We ran r2SCAN+U on VMoB2O6 in R-3 and found that its net magnetic moment μ is 0.50 Bohr magnetons per atom.